thallium indium fluoride TlInF3 [I4/mmm, No. 139], (100)-oriented surface, thickness t = 4.3 Å / PET-OMAD-S (machine-learned potential) / surface energy: 0.21 J/m²